Within PBE0-D3(BJ)//ωB97X-D3(BJ), the gas-phase dissociative ionization e⁻ + InMe2(OtBu) → InMe(OtBu) + CH3⁺ + 2 e⁻ (remark: not checked against measurements) is found to have a 0 K thermochemical threshold energy of 12.50 eV.

Within CCSD(T)//ωB97X-D3(BJ), the gas-phase dissociative electron attachment e⁻ + SiCpCl → SiCp⁻ (rearranged) + Cl (remark: not checked against measurements; a ground state's spin is unsure) is found to have a 0 K thermochemical threshold energy of 3.72 eV.

Within CCSD(T)//ωB97X-D3(BJ), the gas-phase ion-pair formation e⁻ + C3H8 → C2H5⁺ + CH3⁻ + e⁻ (parent molecule: propane) (remark: not checked against measurements) is found to have a 0 K thermochemical threshold energy of 11.78 eV.

Within ωB97M-V//ωB97X-D3(BJ), the gas-phase DEA channel C2F5CN + e⁻ → CF2CN + CF3⁻ (parent molecule: pentafluoropropionitrile) (remark: not checked against measurements) is found to have a 0 K thermochemical threshold energy of 1.90 eV.

Within B2GP-PLYP-D3(BJ)//ωB97X-D3(BJ), the gas-phase dissociative ionization e⁻ + HfCpBr → HfCp + Br⁺ + 2 e⁻ (remark: not checked against measurements; a ground state's spin is unsure; spin-contaminated) is found to have a 0 K thermochemical threshold energy of 16.55 eV.

Within B2GP-PLYP-D3(BJ)//ωB97X-D3(BJ), the gas-phase dissociative electron attachment e⁻ + GaMe2Et → GaMe2 + C2H5⁻ (remark: not checked against measurements) is found to have a 0 K thermochemical threshold energy of 3.31 eV.

the gas-phase dissociative electron attachment e⁻ + SeH(OiPr) → SeH⁻ + OiPr was studied in PBE0-D3(BJ)//ωB97X-D3(BJ) (remark: not checked against measurements), where its 0 K thermochemical threshold energy equals 0.02 eV.

OH⁻ formation from gaseous AlH(OH)2 by electron-induced ion-pair dissociation, leaving AlH(OH)⁺ was studied in PBE0-D3(BJ)//ωB97X-D3(BJ) (remark: not checked against measurements), where its 0 K thermochemical threshold energy equals 10.91 eV.

Within PBE0-D3(BJ)//ωB97X-D3(BJ), the gas-phase dissociative electron attachment e⁻ + HfEtCl3 → HfCl3 + C2H5⁻ (remark: not checked against measurements) is found to have a 0 K thermochemical threshold energy of 3.48 eV.

Within ωB97M-V//ωB97X-D3(BJ), the gas-phase dissociative electron attachment e⁻ + SeO2(OH) → SeO(OH)⁻ + O (remark: not checked against measurements) is found to have a 0 K thermochemical threshold energy of 1.01 eV.

Within PBE0-D3(BJ)//ωB97X-D3(BJ), dissociative ionization of gaseous InH2(PH3) to InH2⁺ + PH3 + 2e⁻ by electron impact (remark: not checked against measurements) is found to have a 0 K thermochemical threshold energy of 7.09 eV.

the gas-phase dissociative electron attachment e⁻ + SnCl3(OMe) → SnCl2(OMe) + Cl⁻ was studied in PBE0-D3(BJ)//ωB97X-D3(BJ) (remark: not checked against measurements), where its 0 K thermochemical threshold energy equals -0.02 eV.

the gas-phase dissociative ionization e⁻ + SnH2Et → SnHEt⁺ + H + 2 e⁻ was studied in r2SCAN-D4//ωB97X-D3(BJ) (remark: not checked against measurements), where its 0 K thermochemical threshold energy equals 9.86 eV.

the reaction TaF5(PH3)(g) + e⁻ → TaF5⁻(g) + PH3⁺(g) + e⁻ was studied in r2SCAN-D4//ωB97X-D3(BJ) (remark: not checked against measurements), where its 0 K thermochemical threshold energy equals 9.20 eV.

the gas-phase DEA channel Zr(SH)2 + e⁻ → Zr(SH) + SH⁻ was studied in PBE0-D3(BJ)//ωB97X-D3(BJ) (remark: not checked against measurements; a ground state's spin is unsure), where its 0 K thermochemical threshold energy equals 1.84 eV.

Within PBE0-D3(BJ)//ωB97X-D3(BJ), the gas-phase DEA channel CO(OH)2 + e⁻ → HOCO + OH⁻ (parent molecule: carbonic acid) (remark: not checked against measurements) is found to have a 0 K thermochemical threshold energy of 3.16 eV.

Within ωB97M-V//ωB97X-D3(BJ), the gas-phase electron-impact dissociative ionization CH3CHFCH3 + e⁻ → CH3⁺ + CH3CHF + 2e⁻ (parent molecule: 2-fluoropropane) is found to have a 0 K thermochemical threshold energy of 13.63 eV.

the gas-phase dissociative electron attachment e⁻ + RhCp(C2H4)2 → Rh(C2H4)2 + Cp⁻ was studied in B2GP-PLYP-D3(BJ)//ωB97X-D3(BJ) (remark: not checked against measurements), where its 0 K thermochemical threshold energy equals 1.98 eV.

Within PBE0-D3(BJ)//ωB97X-D3(BJ), the gas-phase ion-pair formation e⁻ + guan → (CH3)2CHNC(N(CH3)2)NC(CH3)2⁺ + H⁻ + e⁻ (parent molecule: the neutral radical of the N,N'-diisopropyl-2-dimethylamidoguanidinato ligand) (remark: not checked against measurements) is found to have a 0 K thermochemical threshold energy of 7.56 eV.

Within PBE0-D3(BJ)//ωB97X-D3(BJ), the gas-phase ion-pair formation e⁻ + AlCl(AsH3) → AlCl⁻ + AsH3⁺ + e⁻ (remark: not checked against measurements) is found to have a 0 K thermochemical threshold energy of 9.56 eV.

non-resonant production of the fragment ion pair W⁺ + NH2⁻ by electron impact on gaseous W(NH2) was studied in B2GP-PLYP-D3(BJ)//ωB97X-D3(BJ) (remark: not checked against measurements; a ground state's spin is unsure), where its 0 K thermochemical threshold energy equals 10.84 eV.

dissociative electron attachment to gas-phase IrO2Cl2 yielding O⁻ and IrOCl2 was studied in ωB97M-V//ωB97X-D3(BJ) (remark: not checked against measurements; unsure, as CCSD(T) disagrees), where its 0 K thermochemical threshold energy equals 1.42 eV.

Within PBE0-D3(BJ)//ωB97X-D3(BJ), the gas-phase dissociative electron attachment e⁻ + Zr(MeCp)2Me(OMe) → Zr(MeCp)2Me + OCH3⁻ (remark: not checked against measurements) is found to have a 0 K thermochemical threshold energy of 2.76 eV.

Within ωB97M-V//ωB97X-D3(BJ), the gas-phase dissociative electron attachment e⁻ + NiCp(OH) → NiCp⁻ + OH (remark: not checked against measurements; a ground state's spin is unsure) is found to have a 0 K thermochemical threshold energy of 3.33 eV.

Within CCSD(T)//ωB97X-D3(BJ), dissociative ionization of gas-phase BiOF by electron impact to give BiF⁺ + O + 2e⁻ (remark: not checked against measurements) is found to have a 0 K thermochemical threshold energy of 12.04 eV.

Within PBE0-D3(BJ)//ωB97X-D3(BJ), the process CoHCl2(g) + e⁻ → CoHCl⁺(g, rearranged) + Cl(g) + 2e⁻ (remark: not checked against measurements) is found to have a 0 K thermochemical threshold energy of 11.34 eV.

the gas-phase dissociative ionization e⁻ + BH2(SiMe3) → BH2⁺ + SiMe3 + 2 e⁻ was studied in r2SCAN-D4//ωB97X-D3(BJ) (remark: not checked against measurements), where its 0 K thermochemical threshold energy equals 11.98 eV.

Within B2GP-PLYP-D3(BJ)//ωB97X-D3(BJ), the gas-phase dissociative ionization e⁻ + InMe3(PH3) → InMe2(PH3)⁺ + CH3 + 2 e⁻ (remark: not checked against measurements) is found to have a 0 K thermochemical threshold energy of 7.91 eV.

Within ωB97M-V//ωB97X-D3(BJ), the gas-phase dissociative ionization e⁻ + nPrNH2 → C2H5⁺ + CH2NH2 + 2 e⁻ (parent molecule: propylamine) is found to have a 0 K thermochemical threshold energy of 11.39 eV.

Within ωB97M-V//ωB97X-D3(BJ), the gas-phase dissociative electron attachment e⁻ + AlMe2(OiPr) → AlMe(OiPr) + CH3⁻ (remark: not checked against measurements) is found to have a 0 K thermochemical threshold energy of 3.58 eV.

the gas-phase dissociative electron attachment e⁻ + IrO3 → IrO2 + O⁻ was studied in ωB97M-V//ωB97X-D3(BJ) (remark: not checked against measurements), where its 0 K thermochemical threshold energy equals 2.63 eV.

the dipolar dissociation (DD) channel e⁻ + SbI2 → I⁻ + [SbI]⁺ + e⁻ (gas phase) was studied in CCSD(T)//ωB97X-D3(BJ) (remark: not checked against measurements), where its 0 K thermochemical threshold energy equals 6.95 eV.